Calculations on Cl6KPuSc (space group P-31c, no. 163) with r2SCAN+U yield a mean Bader charge (K) of 0.88 e, a mean Bader charge (Sc) of 1.96 e, a mean Bader charge (Pu) of 1.70 e and a mean Bader charge (Cl) of -0.76 e.
With r2SCAN, we obtain for AlNiSc4 (space group F-43m, no. 216) a mean Bader charge (Sc) of 1.18 e, a mean Bader charge (Ni) of -2.68 e and a mean Bader charge (Al) of -1.73 e.
Calculations on Co4HfTa (space group F-43m, no. 216) with r2SCAN yield a mean Bader charge (Hf) of 1.48 e, a mean Bader charge (Ta) of 0.86 e and a mean Bader charge (Co) of -0.58 e.
With r2SCAN, we obtain for RhSmSn (space group P-62m, no. 189) a mean Bader charge (Sm) of 1.49 e, a mean Bader charge (Rh) of -1.30 e and a mean Bader charge (Sn) of -0.19 e.
Calculations on In3Sc2Zr (space group P4/mmm, no. 123) with r2SCAN yield a mean Bader charge (Sc) of 1.24 e, a mean Bader charge (Zr) of 0.88 e and a mean Bader charge (In) of -1.12 e.
With r2SCAN, we obtain for NaOsF6 (space group Fm-3m) a mean Bader charge (Na) of 0.93 e, a mean Bader charge (Os) of 2.79 e and a mean Bader charge (F) of -0.62 e.
Calculations on InLa3Te2 (space group Immm, no. 71) with r2SCAN+rVV10 yield a mean Bader charge (La) of 1.47 e, a mean Bader charge (In) of -1.62 e and a mean Bader charge (Te) of -1.40 e.
With r2SCAN+rVV10, we obtain for BeCs2Se2 (space group Cmmm, no. 65) a mean Bader charge (Cs) of 0.79 e, a mean Bader charge (Be) of 1.58 e and a mean Bader charge (Se) of -1.58 e.